DFT results

[ωB97X-D3(BJ)] gaseous PdH(hfac)⁺, doublet, rearranged, cation of: (hexafluoroacetylacetonato)hydridopalladium: shortest Pd-H distance = 2.985 Å, shortest Pd-O distance = 2.093 Å